Calculated properties

transition-state theory on r²SCAN+rVV10 run on a-HfO₂ with a surface OH coverage of 6.7 per nm², reaction [C4H9S]* + HfCp(OMe)3 → OMe* + [C4H9S]Hf(C5H5)(OMe)2 (HfCp(OMe)3 = (cyclopentadienyl)trimethoxohafnium) at a full inhibitor layer of butanethiol (bound by BuSH + OH* → C4H9S* + H2O; 3.3 per nm²), 1.19 nm² supercell, gas pressure 10 Pa (remark: not checked against measurements; from a constrained structure, not a true saddle; one patch of a glass that a learned potential made; with estimated vibrations) finished: activation energy for reaction out of the adsorbed state from the Arrhenius equation at 250 °C = 0.20 eV, log10 of the prefactor of the reaction from the adsorbed state in s⁻¹ at 250 °C = 7.3, log10(k/s⁻¹) from the adsorbed state at 250 °C = 5.3, base-10 logarithm of the reactive sticking coefficient, 250 °C = -6.9
transition-state theory on rev-vdW-DF2//r²SCAN+rVV10 run on Ru(0001) (clean surface), reaction Ru(tmm)(CO)3 → C7H5O3Ru* + H* (by C-H scission; Ru(tmm)(CO)3 = tricarbonyl(trimethylenemethane)ruthenium) at a full inhibitor layer of octylphosphonic acid (bound by OctPO3H2 → PC8H18O3* + ½ H2; 5.7 per nm²), less one molecule per cell,, 1.57 nm² supercell, gas pressure 10 Pa (remark: not checked against measurements; from a constrained structure, not a true saddle; the reference layer relaxed to a lower form; with estimated vibrations) finished: activation energy for reaction out of the adsorbed state from the Arrhenius equation at 250 °C = 3.63 eV, log10(k/s⁻¹) from the adsorbed state at 250 °C = -22.5, base-10 logarithm of the reactive sticking coefficient, 250 °C = -35.9
r²SCAN+rVV10 run on amorphous WO3 with 4.1 OH per nm² (a model of tungsten's native oxide), carrying the product of O-H* + Ru(C6H6)(chd) → O-Ru(C6H6)(chd·H)*, H2 adsorbed, 1.46 nm² periodic slab model (remark: one patch of a glass that a learned potential made) finished: shortest hydrogen–tungsten distance, from the molecule to the surface = 3.43 Å, total Bader charge of the adsorbed molecule = 0.00 e
transition-state theory on rev-vdW-DF2//r²SCAN+rVV10 run on amorphous-like RuO₂ layer on Ru(0001) with 3.8 surface OH per nm² (modelling Ru's native oxide), tricarbonyl(trimethylenemethane)ruthenium adsorbed on a full inhibitor layer of acetylacetone (enol) (bound by Hacac + OH* → C5H7O2* + H2O; 2.5 per nm²), 1.57 nm² supercell, gas pressure 10 Pa (remark: not checked against measurements; its electronic state is in doubt; one patch of a glass that a learned potential made; with estimated vibrations) finished: log10 θeq of the intact molecule at 250 °C, neglecting reactions = -6.5
transition-state theory on rev-vdW-DF2//r²SCAN+rVV10 run on Cu(100) (clean surface), tricarbonyl(trimethylenemethane)ruthenium adsorbed on a full inhibitor layer of (dimethylamino)trimethylsilane (bound by SiMe3(NMe2) → SiC5H14N* + ½ H2; 2.0 per nm²), 1.01 nm² supercell, gas pressure 10 Pa (remark: not checked against measurements; with estimated vibrations) finished: log10 θeq of the intact molecule at 250 °C, neglecting reactions = -9.8
transition-state theory on r²SCAN+rVV10 run on Co(0001) (clean surface), reaction C4H7O* → C3H7* + CO* at a full inhibitor layer of butanal (bound by butanal → C4H7O* + ½ H2; 6.1 per nm²), 1.47 nm² periodic slab model (remark: this method missed its lab check on layers' densities and losses; with estimated vibrations) finished: Arrhenius activation energy of the forward reaction at 250 °C = 1.17 eV, forward log10 A (A in s⁻¹, 250 °C) = 13.5, log10 k_fwd (k_fwd in s⁻¹) at 250 °C = 2.2, log10 of the forward turnover frequency in s⁻¹ at 250 °C, neglecting the reverse reaction = 2.2
transition-state theory on r²SCAN+rVV10 run on clean TiN(100), (cyclopentadienyl)tris(dimethylamido)zirconium adsorbed on a full inhibitor layer of aniline (bound by aniline → C6H6N* + ½ H2; 4.5 per nm²), less one molecule per cell,, 1.78 nm² periodic slab model (remark: not checked against measurements; with estimated vibrations) finished: activation energy for molecular desorption from the Arrhenius equation at 250 °C = 0.67 eV, log10 of the prefactor of molecular desorption in s⁻¹ at 250 °C = 19.0, 150 °C rate constant for desorption as the intact molecule, as log10(k/s⁻¹) = 11.0, 250 °C rate constant for desorption as the intact molecule, as log10(k/s⁻¹) = 12.6
r²SCAN+rVV10 run on W(110) (clean surface), reaction Hf(NMe2)4 → C8H23HfN4* + H* (by C-H scission; Hf(NMe2)4 = tetrakis(dimethylamido)hafnium) at a full inhibitor layer of aniline (bound by aniline → C6H6N* + ½ H2; 2.7 per nm²), 1.48 nm² periodic slab model (remark: not checked against measurements; an unconfirmed saddle; the inhibitors move aside, over an unknown barrier) finished: ΔETS (vs. separated reactants) = 0.03 eV, ETS − EIS, with the adsorbed state as initial state (IS) = 1.00 eV, ΔETS = ETS(with inhibitor) − ETS(without inhibitor), best site on each surface = 3.65 eV
transition-state theory on optB88-vdW//r²SCAN+rVV10 run on a-SiO₂ with a surface OH coverage of 4.1 per nm², reaction C7H5O2* + H* → PhCOOH at a full inhibitor layer of benzoic acid (bound by PhCOOH + OH* → C7H5O2* + H2O; 3.4 per nm²), 1.45 nm² periodic slab model (remark: r2SCAN+rVV10 missed its lab check on layers' densities and losses; an unconfirmed saddle; one patch of a glass that a learned potential made; the slab has a lower form; with estimated vibrations) finished: Arrhenius activation energy of the forward reaction at 250 °C = 0.79 eV, log10 k_fwd (k_fwd in s⁻¹) at 250 °C = 5.9, lg(k_rev/s⁻¹), T = 250 °C = 11.6
HSE06-D3(BJ)//r²SCAN+rVV10 run on a-Si₃N₄ with 4.3 NH₂/nm² and 4.3 NH/nm², reaction N-H* + Ru(EtCp)2 → N-Ru(EtCp)* + EtCpH (Ru(EtCp)2 = bis(ethylcyclopentadienyl)ruthenium) at a full inhibitor layer of phenol (bound by phenol → C6H5O* + H*; 1.7 per nm²), less one molecule per cell,, 1.16 nm² periodic slab model (remark: not checked against measurements; an unconfirmed saddle; its edge-sharing tetrahedra may be unusually reactive; one patch of a glass that a learned potential made; the slab has a lower form) finished: ΔETS (vs. separated reactants) = 1.27 eV, ETS − EIS, with the adsorbed state as initial state (IS) = 2.63 eV, ΔETS = ETS(with inhibitor) − ETS(without inhibitor), best site on each surface = -0.41 eV
optB88-vdW//r²SCAN+rVV10 run on amorphous Al2O3 with 7.2 OH per nm², reaction MoCl5 → MoCl4* + Cl* at a full inhibitor layer of benzoic acid (bound by PhCOOH + OH* → C7H5O2* + H2O; 4.5 per nm²), less one molecule per cell,, 1.11 nm² cell (remark: not checked against measurements; a product has no bond to the surface, and might desorb; a surface atom is drawn up, over an unknown barrier; one patch of a glass that a learned potential made; the slab has a lower form) finished: E(adsorbed products) − E(separated reactants) = -1.19 eV
transition-state theory on optB88-vdW//r²SCAN+rVV10 run on bare Mo(110), MoF6 adsorbed on a full inhibitor layer of bis(dimethylamino)dimethylsilane (bound by SiMe2(NMe2)2 → SiC6H17N2* + ½ H2; 2.0 per nm²), less one molecule per cell,, 1.54 nm² cell (remark: not checked against measurements; with estimated vibrations) finished: activation energy for molecular desorption from the Arrhenius equation at 400 °C = 4.42 eV, 250 °C rate constant for desorption as the intact molecule, as log10(k/s⁻¹) = -26.4, 400 °C rate constant for desorption as the intact molecule, as log10(k/s⁻¹) = -16.9, 550 °C rate constant for desorption as the intact molecule, as log10(k/s⁻¹) = -10.9
transition-state theory on optB88-vdW//r²SCAN+rVV10 run on bare cubic-phase TaN(100) with a distortion, tetrakis(dimethylamido)hafnium adsorbed on a full inhibitor layer of 3-hexyne (bound by hexyne → C6H9* + ½ H2; 3.2 per nm²), 1.54 nm² periodic slab model (remark: not checked against measurements; its electronic state is in doubt; the ideal slab's distortion is peculiar to this cell; with estimated vibrations) finished: activation energy for molecular desorption from the Arrhenius equation at 250 °C = 0.89 eV, 150 °C rate constant for desorption as the intact molecule, as log10(k/s⁻¹) = 8.4, 250 °C rate constant for desorption as the intact molecule, as log10(k/s⁻¹) = 10.5, 350 °C rate constant for desorption as the intact molecule, as log10(k/s⁻¹) = 11.9
transition-state theory on optB88-vdW//r²SCAN+rVV10 run on Co native oxide surface model: wurtzite CoO(0001), 5.7 OH/nm², all bridging, reaction C2H5O* → C2H4O + H* at a full inhibitor layer of ethanol (bound by EtOH + OH* → C2H5O* + H2O; 5.7 per nm²), 1.40 nm² periodic slab model (remark: r2SCAN+rVV10 missed its lab check on layers' densities and losses; an unconfirmed saddle; the saddle may be that of another motion; this method nearly closes the oxide's gap; with estimated vibrations) finished: Arrhenius activation energy of the forward reaction at 250 °C = 1.08 eV, log10 k_fwd (k_fwd in s⁻¹) at 250 °C = 3.1, lg(k_rev/s⁻¹), T = 250 °C = 10.2
transition-state theory on ωB97M-V//r²SCAN+rVV10 run on hydroxylated monoclinic ZrO2(-111), with 4.5 bridging OH per nm², carrying the product of Ru(chd)(CO)3 → Ru(chd)(CO)2* + CO, H2 adsorbed, 1.33 nm² supercell, gas pressure 10 Pa (remark: not checked against measurements) finished: log10 θeq of the intact molecule at 250 °C, neglecting reactions = -7.6
transition-state theory on rev-vdW-DF2//r²SCAN+rVV10 run on a-InGaZnO₄ with a surface OH coverage of 6.9 per nm², reaction Hf(OtBu)4 → Hf(OtBu)3* + OtBu* (with one of the surface's OH pulled off it and onto the Hf in the product's settled form; Hf(OtBu)4 = tetrakis(tert-butoxo)hafnium), 2.33 nm² supercell, gas pressure 10 Pa (remark: this method missed its lab check on sticking probabilities; a lower path may exist; includes a rearrangement of the surface; one patch of a glass that a learned potential made; the adsorbed molecule has a nearly broken bond; the slab has a lower form; with estimated vibrations) finished: log10(k/s⁻¹) from the adsorbed state at 250 °C = -1.9
r²SCAN+rVV10 run on hexagonal La₂O₃(0001) surface with a hydroxyl density of 10.0 OH/nm², reaction Ru(tmm)(CO)3 → RuC7H6O3* (in which the surface's O-H bond parts; Ru(tmm)(CO)3 = tricarbonyl(trimethylenemethane)ruthenium) at a full inhibitor layer of butanethiol (bound by BuSH + OH* → C4H9S* + H2O; 5.8 per nm²), less one molecule per cell,, 1.20 nm² periodic slab model (remark: an unconfirmed saddle; the slab has a lower form; the surface has many forms, and lower ones may exist) finished: Bader charge of the reacting O atom at the transition state = -1.17 e, Bader charge of the reacting H atom at the transition state = 0.57 e, Bader charge of the reacting C atom at the transition state = 1.07 e